## ordered InTe₀.₅S₀.₅, two-dimensional structure
PBEsol results
remark: doubtful: it includes the strain energy of another functional's geometry
enthalpy of mixing from the two-dimensional end members InTe and InS of the same structure type: 11.81 meV per atom

## ordered InTe₀.₂₅S₀.₇₅, two-dimensional structure
PBE results
enthalpy of mixing from the two-dimensional end members InTe and InS of the same structure type: 19.12 meV per atom

## In6 S1 Te5, two-dimensional structure
HSEsol results
remark: doubtful: it includes the strain energy of another functional's geometry
enthalpy of mixing from the two-dimensional end members InTe and InS of the same structure type: 8.494 meV per atom